PET-MAD-S 1.6 (machine-learned potential) gives YInV2O8 (I-4, no. 82) a shear modulus (VRH average) of 54.01 GPa, an aggregate Young's modulus Y (VRH) of 145.3 GPa, a highest Γ-point phonon frequency of the simulation cell of 821.7 1/cm, an enthalpy of mixing ΔH_mix from the I41/a end members YVO4 and InVO4 of 7.705 meV per atom, a ν_VRH of 0.345 and a longitudinal wave velocity of the polycrystalline aggregate of 6.587 km/s.

r²SCAN gives the ordered Si0.5Sn0.5(0001) surface (P-6m2, no. 187) (13.9 Å film, hydrogen-capped) an electron affinity (EA) of 3.96 eV.

GGA-PBEsol gives a neutral Ni vacancy defect in L21 Ni2MnSi (32-atom cell, from the pure elements) a defect formation energy of 0.72 eV.

GGA-PBE gives the ZrRuN2(11-20) surface (R-3m, no. 166) (8.3 Å film) a specific surface energy of 2.75 J/m^2.

GGA-PBE predicts that a neutral N self-interstitial in hexagonal Ni3N (24-atom cell) has a DOS near E_F (about ±0.4 eV) of 0.619 states/eV per atom.

rev-vdW-DF2 gives a neutral Sb vacancy defect in paraelectric SbSI (24-atom cell, from the pure elements) a defect formation energy of 2.81 eV.

DFT-LDA predicts that C substituting for N (site 1 of 4) in CrMoN2 (P3m1) (6.25% C) (remark: doubtful) has a DOS near E_F (about ±0.4 eV) of 0.558 states/eV per atom.

GGA-PBEsol predicts that a neutral Ag antisite on the Na site in NaAgSe (P4/nmm, no. 129) (24-atom cell, from the pure elements) has a defect formation energy of 1.53 eV.

MACE-MPA-0 (machine-learned potential) predicts that CrCoCu (Imm2) (remark: doubtful: it relaxed to a cell whose proportions differ from the given one's by over 8%) has an E_f of 0.23 eV atom⁻¹.

GGA-PBEsol predicts that a neutral Al vacancy defect in In2AlP2Sb (P-3m1, no. 164) (24-atom cell, from the pure elements) has a defect formation energy of 2.15 eV.

GGA-PBEsol gives In2Al2As3Sb (Pmm2, no. 25) (remark: doubtful) a hole effective mass (harmonic mean over directions) of 0.090 mₑ.

GGA-PBE gives the Ga3PAs2(100) surface (Imm2, no. 44) (4.0 Å film) a mean nearest-neighbour distance of 2.363 Å, a slab thickness d between the centres of the outermost atoms of 2.599 Å and a minimum distance between any two atoms of 2.313 Å.

BLYP gives a neutral C self-interstitial in Si2CGe (P3m1, no. 156) (32-atom cell, from the pure elements) (remark: doubtful: it includes the strain energy of another functional's geometry) a defect formation energy of 2.04 eV.

MACE-MPA-0 (machine-learned potential) predicts that a neutral O interstitial in wurtzite BeO (P63mc) (36-atom cell, Be-rich) has a defect formation energy of 9.27 eV.

GGA-PBEsol gives Si5C3Ge2 (Cm) a DOS near E_F (about ±0.4 eV) of 0.169 states/eV per atom.

PW91 predicts that a (0001) film of Ba3GaN3 (about 8 Å thick (on the ordered crystal's own axes)) has a calculated direct band gap of 0.776 eV.